Simulation summary

compound; space group; system; theory; remark; result
orthorhombic Cr2 V1; Cmcm, No. 63; -; r2SCAN; -; density of states within about 0.2 eV of the Fermi level 0.512 states/eV per atom
rhombohedral Al4 Co2 Ni1 Rh1; R-3m, No. 166; (10-10) face, 3.5 Å thick film; HSE06; -; "density of states within about 0.2 eV of the Fermi level 0.320 states/eV per atom; spin polarisation near the Fermi level 14.63 %; largest spin moment on one atom 1.825 μB"
tetragonal Fe4 Ni1 Pd4; I4/mmm, No. 139; (001) face, 3.6 Å thick film; r²SCAN+rVV10; doubtful; "density of states within about 0.2 eV of the Fermi level 0.808 states/eV per atom; spin polarisation near the Fermi level -59.35 %"
orthorhombic Au2 Mn1 Sn6; Immm, No. 71; -; r2SCAN; -; "density of states within about 0.2 eV of the Fermi level 0.385 states/eV per atom; spin polarisation near the Fermi level 7.51 %; largest spin moment on one atom 3.849 μB"
orthorhombic Co2 Ni1 Pt6; Fmmm, No. 69; (010) face, 22.5 Å thick film; r²SCAN+rVV10; -; "density of states within about 0.2 eV of the Fermi level 0.780 states/eV per atom; spin polarisation near the Fermi level -51.74 %; largest spin moment on one atom 2.267 μB"
Ba2MoO4; I4/mmm; -; PBEsol; -; density of states within about 0.2 eV of the Fermi level 0.402 states/eV per atom
Pt5PdCu4; P4/mmm; (110) surface, 7.7 Å film; PBEsol; doubtful; density of states within about 0.2 eV of the Fermi level 1.119 states/eV per atom
CaPtGeSi2; I4mm; (100) surface, 12.8 Å film; r²SCAN+SOC; -; density of states within about 0.2 eV of the Fermi level 0.332 states/eV per atom
tetragonal ordered Hf0.25Zr0.75N; P4/mmm, No. 123; (110) face, 9.1 Å thick film; PBEsol; -; density of states within about 0.2 eV of the Fermi level 0.427 states/eV per atom
tetragonal Mo2 Rh1 Ta3; P4/mmm, No. 123; (101) face, 9.1 Å thick film; PBEsol; -; density of states within about 0.2 eV of the Fermi level 0.894 states/eV per atom
CaLa2Zn; Immm; (001) surface, 6.1 Å film; HSEsol+SOC; doubtful; density of states within about 0.2 eV of the Fermi level 1.379 states/eV per atom
hexagonal Co1 Nb1 P1; P-62m, No. 189; (10-10) face, 20.8 Å thick film; HISS; -; density of states within about 0.2 eV of the Fermi level 0.489 states/eV per atom